{"formula": "Mo2Si5C7", "sg": "R3m", "case": "P substituting for Si (site 4 of 5), 5% P", "xc": "HSE06", "average DOS within approximately ±0.4 eV of the Fermi level [states/eV per atom]": 0.168}
{"formula": "BeAg2I4", "sg": "I-42m", "xc": "SCAN+rVV10", "CBM effective mass [m₀]": 0.26}
{"formula": "Zn₃Se₂Te", "sg": "No. 156", "case": "neutral interstitial Cu atom, cell size N_atoms = 24", "xc": "revTPSS", "computed maximum bandgap in the neighbourhood of the Fermi energy [eV]": 0.621, "computed energy gap between occupied and unoccupied states [eV]": 0.000}
{"formula": "Y₂Pd₄CuGa₃", "sg": "No. 115", "xc": "mBEEF", "average DOS within approximately ±0.4 eV of the Fermi level [states/eV per atom]": 0.497}
{"formula": "Ti₄Pt₄GeSi₃", "sg": "No. 121", "case": "neutral Pt antisite on the Ti site (site 2 of 2), cell size N_atoms = 24", "xc": "r2SCAN", "average outward movement of the atoms coordinating the defect site [Å]": 0.039, "largest host-atom relaxation distance [Å]": 0.107}
{"formula": "Cs₃SO₄F", "sg": "No. 215", "case": "neutral O monovacancy, 36-atom simulation cell, with respect to the elemental phases", "xc": "r2SCAN", "E_f [eV]": 3.28}
{"formula": "TaAs2", "case": "(101) film, about 10 Å thick, with P for the outermost As", "xc": "PBEsol", "E_vac − E_F [eV]": 5.07}
{"formula": "Sr₄SbAs", "sg": "No. 123", "case": "Y at the Sr position, 1 out of 16", "xc": "r²SCAN-L", "remark": "doubtful: the average over energy may be far from the value at the Fermi level itself, and can even change the other way", "average DOS within approximately ±0.4 eV of the Fermi level [states/eV per atom]": 0.540}
{"formula": "A15 Nb₃Ge", "case": "Au at the Nb position, 1 out of 24", "xc": "r2SCAN", "a-axis lattice constant [Å]": 5.145, "average bond length at the dopant site (14 nearest neighbors) [Å]": 3.030, "change in average atomic volume [%]": -0.130}
{"formula": "HfZr2B6", "sg": "P-31m", "case": "neutral B vacancy, 27-atom cell, from the pure elements", "xc": "SG4", "remark": "doubtful: it includes the strain energy of another functional's geometry", "E_f [eV]": 3.75}
{"formula": "Nb₃Si₂", "sg": "No. 127", "xc": "PBEsol", "formation energy from the elements [eV atom⁻¹]": -0.71}
{"formula": "Mg3SSe2", "sg": "Cc", "case": "(010) surface, 6.2 Å film", "xc": "r²SCAN+rVV10", "ionization energy [eV]": 6.15}
{"formula": "InGaCrAlO₆", "sg": "No. 146", "xc": "SevenNet-l3i5 (machine-learned potential)", "Debye temperature from elastic constants [K]": 602.6}
{"formula": "KNaLaNbO₅", "sg": "No. 129", "case": "Ge at the Nb position, 1 out of 4", "xc": "r2SCAN", "a-axis lattice constant [Å]": 5.760, "c [Å]": 8.309, "average bond length at the dopant site (5 nearest neighbors) [Å]": 1.843, "change in average atomic volume [%]": -0.784}
{"formula": "SrPtCuAl₅ (010) surface", "sg": "No. 44", "case": "18.2-Å-thick slab", "xc": "BEEF-vdW", "E_vac − E_F [eV]": 4.07}
{"formula": "Ni3AuBi8", "sg": "R-3", "case": "(0001) surface, 11.2 Å film", "xc": "WC", "computed electronic band gap [eV]": 0.00}